Calculated properties

Compound & System & Method & Minimum C–Al separation [angstrom] & Mean Voronoi volume of the carbon solutes [Å3] \\
\hline
C at the asymmetric 35.4° grain boundary (1 -4 1)/(-11 -4 5) (Σ27) in L12 Al3Sc & lowest arrangement found, 1.88 solute atoms per nm² & DFT-r2SCAN & 1.99 & 10.6 \\